Calculated properties

## HgLu4MgS8 in F-43m, No. 216
DFT (PBEsol) results
D_calc: 6.024 g/cm^3
mean nearest-neighbor separation: 2.546 Å
a: 10.92 Å
average bond length from Hg to its 4 closest atoms: 2.533 Å
average bond length from Mg to its 4 closest atoms: 2.480 Å

## Al4In3O12Y in R3, No. 146
DFT (PBEsol) results
D_calc: 5.660 g/cm^3
mean nearest-neighbor separation: 1.974 Å
a: 5.231 Å
unit cell dimension c: 27.24 Å
average bond length from In to its 6 closest atoms: 2.187 Å
average bond length from Y to its 6 closest atoms: 2.248 Å

## CoNiPt2 in I4/mmm
DFT (PBEsol) results
D_calc: 16.37 g/cm^3
mean nearest-neighbor separation: 2.613 Å
a: 3.777 Å
unit cell dimension c: 7.224 Å
average bond length from Co to its 12 closest atoms: 2.632 Å
average bond length from Ni to its 12 closest atoms: 2.632 Å

## C3Ge2Si3 in Cmm2, No. 35
DFT (PBE) results
D_calc: 4.044 g/cm^3
mean nearest-neighbor separation: 2.024 Å
a: 6.704 Å
lattice constant b: 6.812 Å
unit cell dimension c: 4.775 Å
average bond length from Si to its 4 closest atoms: 2.096 Å

## Br2ClP3Zn6 in P31m, No. 157
PBE+D3(BJ) results
D_calc: 4.089 g/cm^3
mean nearest-neighbor separation: 2.355 Å
a: 6.877 Å
unit cell dimension c: 6.746 Å
average bond length from Br to its 3 closest atoms: 2.655 Å
average bond length from Cl to its 3 closest atoms: 2.534 Å

## Mg3ZnSi4N8 in P1
DFT (PBE) results
D_calc: 3.496 g/cm^3
mean nearest-neighbor separation: 1.834 Å
a: 5.041 Å
lattice constant b: 5.301 Å
unit cell dimension c: 6.446 Å
average bond length from Zn to its 4 closest atoms: 2.082 Å

## O12Sc4Ti2Zr in R-3, No. 148
DFT (PBE) results
D_calc: 4.261 g/cm^3
mean nearest-neighbor separation: 2.012 Å
a: 5.247 Å
unit cell dimension c: 27.40 Å
average bond length from Ti to its 6 closest atoms: 1.995 Å
average bond length from Zr to its 6 closest atoms: 2.116 Å

## Al2InNP2 in Pm, No. 6
r2SCAN meta-GGA results
D_calc: 3.712 g/cm^3
mean nearest-neighbor separation: 2.153 Å
a: 6.441 Å
lattice constant b: 3.712 Å
unit cell dimension c: 9.161 Å
interaxial angle β in the conventional cell: 90.97 deg

## Hf3S3Te2Se in C2/m
PBE+D3(BJ) results
D_calc: 7.332 g/cm^3
mean nearest-neighbor separation: 2.646 Å
a: 6.387 Å
lattice constant b: 11.06 Å
unit cell dimension c: 12.39 Å
interaxial angle β in the conventional cell: 90.03 deg

## AlGaLa2O6 in R-3, No. 148
DFT (PBE) results
D_calc: 6.689 g/cm^3
mean nearest-neighbor separation: 2.038 Å
a: 5.508 Å
unit cell dimension c: 13.33 Å
average bond length from Ga to its 6 closest atoms: 2.003 Å
average bond length from Al to its 6 closest atoms: 1.926 Å

## NbS5Te3W3 in Cm, No. 8
PBE+D3(BJ) results
D_calc: 8.088 g/cm^3
mean nearest-neighbor separation: 2.492 Å
a: 26.64 Å
lattice constant b: 3.262 Å
unit cell dimension c: 5.692 Å
interaxial angle β in the conventional cell: 99.58 deg

## PdPt3Se8 in R-3, No. 148
DFT (PBEsol) results
D_calc: 9.506 g/cm^3
mean nearest-neighbor separation: 2.531 Å
a: 8.709 Å
unit cell dimension c: 10.56 Å
average bond length from Pd to its 6 closest atoms: 2.553 Å
average bond length from Pt to its 6 closest atoms: 2.531 Å

## CdCO3 in Pnma
r2SCAN meta-GGA results
D_calc: 4.803 g/cm^3
mean nearest-neighbor separation: 1.493 Å
a: 6.469 Å
lattice constant b: 8.161 Å
unit cell dimension c: 4.517 Å
average bond length from Cd to its 6 closest atoms: 2.310 Å
lab value: CdCO3 (otavite, R-3c): density 5 g/cm³

## Al3Mg5 in Amm2, No. 38
DFT (PBE) results
D_calc: 2.087 g/cm^3
mean nearest-neighbor separation: 3.001 Å
a: 5.008 Å
lattice constant b: 6.087 Å
unit cell dimension c: 10.57 Å
average bond length from Mg to its 12 closest atoms: 3.058 Å

## La2LuO6Y in Cm, No. 8
DFT (PBE) results
D_calc: 7.135 g/cm^3
mean nearest-neighbor separation: 2.267 Å
a: 13.59 Å
lattice constant b: 3.764 Å
unit cell dimension c: 6.606 Å
interaxial angle β in the conventional cell: 118.6 deg

## AlAs2B in P-4m2, No. 115
DFT (PBE) results
D_calc: 4.202 g/cm^3
mean nearest-neighbor separation: 2.237 Å
average bond length from B to its 4 closest atoms: 2.175 Å
average bond length from Al to its 4 closest atoms: 2.423 Å